Simulation summary

ordered Sn0.5Si0.5C (No. 156), P3m1 ordered phase, 38% dissimilar pairs by r2SCAN+rVV10 (remark: doubtful: it includes the strain energy of another functional's geometry) → energy difference ΔE with respect to the P3m1 arrangement having 25% dissimilar-atom pairs -9.314 meV/atom
ordered GaTe0.25Se0.5S0.25 (No. 156), P3m1 ordered phase, 0% dissimilar pairs by optB86b-vdW (remark: doubtful: it includes the strain energy of another functional's geometry) → energy difference ΔE with respect to the P3m1 arrangement having 25% dissimilar-atom pairs -0.001 meV/atom
InScN2 (P3m1), P3m1 order with 12% unlike pairs by r2SCAN → energy difference ΔE with respect to the P3m1 arrangement having 25% dissimilar-atom pairs -12.53 meV/atom
PtSSe (P3m1), P3m1 order with 12% unlike pairs by rev-vdW-DF2 (remark: doubtful: it includes the strain energy of another functional's geometry) → energy difference ΔE with respect to the P3m1 arrangement having 25% dissimilar-atom pairs 4.529 meV/atom
ordered AlTe0.25Se0.25S0.5 (No. 156), P3m1 ordered phase, 0% dissimilar pairs by PBEsol+D3(BJ) (remark: doubtful: it includes the strain energy of another functional's geometry) → energy difference ΔE with respect to the P3m1 arrangement having 25% dissimilar-atom pairs 0.166 meV/atom
GaAlN2 (P3m1), P3m1 order with 38% unlike pairs by RPBE+D3 (remark: doubtful: it includes the strain energy of another functional's geometry) → energy difference ΔE with respect to the P3m1 arrangement having 25% dissimilar-atom pairs 0.079 meV/atom
MoSiC2 (No. 186), P3m1 ordered phase, 50% dissimilar pairs by revPBE (remark: doubtful: it includes the strain energy of another functional's geometry) → energy difference ΔE with respect to the P3m1 arrangement having 25% dissimilar-atom pairs 120.9 meV/atom
ordered In0.5Ga0.5N (No. 156), P3m1 ordered phase, 12% dissimilar pairs by BLYP (remark: doubtful: it includes the strain energy of another functional's geometry) → energy difference ΔE with respect to the P3m1 arrangement having 25% dissimilar-atom pairs -0.502 meV/atom
ordered Cd0.5Zn0.5S (No. 156), P3m1 ordered phase, 12% dissimilar pairs by rSCAN (remark: doubtful: it includes the strain energy of another functional's geometry) → energy difference ΔE with respect to the P3m1 arrangement having 25% dissimilar-atom pairs -0.092 meV/atom
ordered Ge0.5Si0.5C (No. 156), P3m1 ordered phase, 38% dissimilar pairs by LAK (remark: doubtful: it includes the strain energy of another functional's geometry) → energy difference ΔE with respect to the P3m1 arrangement having 25% dissimilar-atom pairs -4.290 meV/atom
InAlN2 (P3m1), P3m1 order with 12% unlike pairs by PBE+D3(BJ) (remark: doubtful: it includes the strain energy of another functional's geometry) → energy difference ΔE with respect to the P3m1 arrangement having 25% dissimilar-atom pairs -0.129 meV/atom
In4Te2SeS (P3m1), P3m1 order with 12% unlike pairs by PBE+D3(BJ) → energy difference ΔE with respect to the P3m1 arrangement having 25% dissimilar-atom pairs -0.721 meV/atom
ordered InP0.5Sb0.5 (No. 156), P3m1 ordered phase, 38% dissimilar pairs by HSE03 (remark: doubtful: it includes the strain energy of another functional's geometry) → energy difference ΔE with respect to the P3m1 arrangement having 25% dissimilar-atom pairs 0.700 meV/atom
ordered Hg0.5Zn0.5Se (No. 156), P3m1 ordered phase, 12% dissimilar pairs by PET-MAD-S 1.6 (machine-learned potential) → energy difference ΔE with respect to the P3m1 arrangement having 25% dissimilar-atom pairs -1.598 meV/atom
HgZnS2 (P63mc), P3m1 order with 50% unlike pairs by Stillinger-Weber (force field) → energy difference ΔE with respect to the P3m1 arrangement having 25% dissimilar-atom pairs -0.524 meV/atom
ordered In0.5Ga0.5P (No. 156), P3m1 ordered phase, 38% dissimilar pairs by PET-MAD-S 1.6 (machine-learned potential) → energy difference ΔE with respect to the P3m1 arrangement having 25% dissimilar-atom pairs 0.355 meV/atom
ordered TiS1.25Se0.75 (No. 156), P3m1 ordered phase, 15% dissimilar pairs by LDA (remark: doubtful: it includes the strain energy of another functional's geometry) → energy difference ΔE with respect to the P3m1 arrangement having 25% dissimilar-atom pairs -7.527 meV/atom
ordered Ga0.375Al0.625As (No. 156), P3m1 ordered phase, 12% dissimilar pairs by r2SCAN → energy difference ΔE with respect to the P3m1 arrangement having 25% dissimilar-atom pairs -0.678 meV/atom
Ga3Al5N8 (P3m1), P3m1 order with 12% unlike pairs by PBEsol → energy difference ΔE with respect to the P3m1 arrangement having 25% dissimilar-atom pairs -0.810 meV/atom
ordered CdS0.5Te0.5 (No. 156), P3m1 ordered phase, 12% dissimilar pairs by HSE03 (remark: doubtful: it includes the strain energy of another functional's geometry) → energy difference ΔE with respect to the P3m1 arrangement having 25% dissimilar-atom pairs -1.138 meV/atom
HfSSe (P-3m1), P-3m1 order with 25% unlike pairs by r2SCAN (remark: doubtful: it includes the strain energy of another functional's geometry) → energy difference ΔE with respect to the P3m1 arrangement having 25% dissimilar-atom pairs -2.381 meV/atom
ordered GaTe0.5Se0.25S0.25 (No. 156), P3m1 ordered phase, 0% dissimilar pairs by PET-MAD-S 1.6+D3(BJ) (machine-learned potential) → energy difference ΔE with respect to the P3m1 arrangement having 25% dissimilar-atom pairs 2.015 meV/atom
ordered Mg0.5Zn0.5O (No. 156), P3m1 ordered phase, 12% dissimilar pairs by PBE+U (remark: doubtful: it includes the strain energy of another functional's geometry) → energy difference ΔE with respect to the P3m1 arrangement having 25% dissimilar-atom pairs 1.202 meV/atom
ordered HfSe1.5Te0.5 (No. 164), P3m1 ordered phase, 12% dissimilar pairs by PET-MAD-S 1.6 (machine-learned potential) (remark: doubtful: it includes the strain energy of another functional's geometry) → energy difference ΔE with respect to the P3m1 arrangement having 25% dissimilar-atom pairs 2.670 meV/atom